Compound	Symmetry	Method	Result
AgAuTe₄	#13	r²SCAN+rVV10	width of the hyperbolic range of photon energy 0.00 eV; chroma C* 5; lightness L* 79; redness a* -3; yellowness b* 4; share of sunlight that a flat surface absorbs 45 %
C14 ZrAl2	P63/mmc	r²SCAN	width of the hyperbolic range of photon energy 0.00 eV; chroma C* 0.00; lightness L* 78; redness a* 0.00; yellowness b* 0.00; least plasma energy over polarisations 2.12 eV
BaHgSbP	#129	r²SCAN+rVV10	width of the hyperbolic range of photon energy 1.05 eV; chroma C* 11; lightness L* 68; redness a* 3; yellowness b* -10; least plasma energy over polarisations 0.96 eV
AuSb₈Te	#166	r²SCAN	width of the hyperbolic range of photon energy 0.00 eV; chroma C* 0.00; lightness L* 96; redness a* 0.00; yellowness b* 0.00; least plasma energy over polarisations 7.31 eV
Ca2InN	Cmcm	r²SCAN	width of the hyperbolic range of photon energy 1.15 eV; chroma C* 4; lightness L* 71; redness a* 3; yellowness b* 2; least plasma energy over polarisations 0.53 eV
YNiP	#194	r²SCAN	width of the hyperbolic range of photon energy 0.00 eV; chroma C* 10; lightness L* 68; redness a* 7; yellowness b* 7; least plasma energy over polarisations 2.90 eV
ScSn	#141	r²SCAN	width of the hyperbolic range of photon energy 0.00 eV; chroma C* 4; lightness L* 74; redness a* 0.00; yellowness b* 4; least plasma energy over polarisations 1.82 eV
Pt3In5Bi	P3m1	r²SCAN+rVV10	width of the hyperbolic range of photon energy 0.00 eV; chroma C* 7; lightness L* 80; redness a* 7; yellowness b* 2; least plasma energy over polarisations 4.73 eV